First-principles data

Compound & Case & Method & Remark & Result \\
\hline
the aqueous equilibrium [Ni(H2O)6]²⁺ + HPO4²⁻ ⇌ [Ni(HPO4)(H2O)5] + H2O & ligand, in any protonation state: phosphate & r²SCAN-D4/SMD//B3LYP-D4 with no outer waters & the same calculation in ωB97M-V/SMD missed its lab check; the method's mean absolute error on like measurements is 8.8 log units & common logarithm of the equilibrium binding constant at 25 °C 15.6 \\
aqueous complexation reaction [Fe(H$_{2}$O)$_{6}$]3+ + CH$_{4}$N$_{2}$O = [Fe(CH$_{4}$N$_{2}$O)(H$_{2}$O)$_{5}$]3+ + H$_{2}$O & ligand, in any protonation state: urea & ωB97M-V/SMD//B3LYP-D4 with 12 explicit outer waters & this method missed its lab check; the method's mean absolute error on like measurements is 1.8 log units & common logarithm of the equilibrium binding constant at 25 °C 3.2; standard Gibbs free energy change for the reaction at 25 °C -18.0 kJ mol⁻¹ \\
aqueous equilibrium [Ce(H2O)9]⁴⁺ + C2O4²⁻ ⇌ [Ce(C2O4)(H2O)6]²⁺ + 3 H2O & ligand, in any protonation state: oxalate & r²SCAN-D4/SMD//B3LYP-D4 with 12 explicit outer waters & the same calculation in ωB97M-V/SMD missed its lab check; the method's mean absolute error on like measurements is 1.9 log units & common logarithm of the equilibrium binding constant at 25 °C 15.7 \\
the aqueous equilibrium [Co(H2O)6]²⁺ + C2H3N3 ⇌ [Co(C2H3N3)(H2O)5]²⁺ + H2O & ligand, in any protonation state: 1,2,3-triazole & LC-ωPBE-D3(BJ)/SMD//B3LYP-D4 with no outer waters & the same calculation in ωB97M-V/SMD missed its lab check; the method's mean absolute error on like measurements is 8.8 log units & common logarithm of the equilibrium binding constant at 25 °C 1.6 \\
aqueous ligand exchange [Sc(H$_{2}$O)$_{7}$]³⁺ + C$_{2}$H$_{6}$O$_{7}$P$_{2}$²⁻ → [Sc(C$_{2}$H$_{6}$O$_{7}$P$_{2}$)(H$_{2}$O)$_{5}$]⁺ + 2 H$_{2}$O & ligand, in any protonation state: 1-hydroxyethane-1,1-diphosphonate & PBE0-D3(BJ)/SMD//B3LYP-D4 with 12 explicit outer waters & the same calculation in ωB97M-V/SMD missed its lab check; the method's mean absolute error on like measurements is 2.2 log units & common logarithm of the equilibrium binding constant at 25 °C 11.4 \\
aqueous ligand exchange [Al(H$_{2}$O)$_{6}$]³⁺ + C$_{4}$H$_{5}$NO$_{4}$²⁻ → [Al(C$_{4}$H$_{5}$NO$_{4}$)(H$_{2}$O)$_{3}$]⁺ + 3 H$_{2}$O & ligand, in any protonation state: iminodiacetate & PBE0-D3(BJ)/SMD//B3LYP-D4 with no outer waters & the same calculation in ωB97M-V/SMD missed its lab check; the method's mean absolute error on like measurements is 8.8 log units & common logarithm of the equilibrium binding constant at 25 °C 31.1 \\
aqueous-phase equilibrium with reactants [Cu(C$_{2}$H$_{3}$N$_{3}$)(H$_{2}$O)$_{2}$]⁺ + C$_{2}$H$_{3}$N$_{3}$ and products [Cu(C$_{2}$H$_{3}$N$_{3}$)$_{2}$]⁺ + 2 H$_{2}$O & ligand, in any protonation state: 1,2,4-triazole & r²SCAN-D4/SMD//B3LYP-D4 with no outer waters & the same calculation in ωB97M-V/SMD missed its lab check; the method's mean absolute error on like measurements is 8.8 log units & common logarithm of the equilibrium binding constant at 25 °C 4.8 \\
reaction [Ru(H$_{2}$O)$_{6}$]³⁺ + NCS⁻ ⇌ [Ru(NCS)(H$_{2}$O)$_{5}$]²⁺ + H$_{2}$O in aqueous solution & ligand, in any protonation state: thiocyanate & LC-ωPBE-D3(BJ)/SMD//B3LYP-D4 with no outer waters & the same calculation in ωB97M-V/SMD missed its lab check; the method's mean absolute error on like measurements is 8.8 log units & common logarithm of the equilibrium binding constant at 25 °C 13.9 \\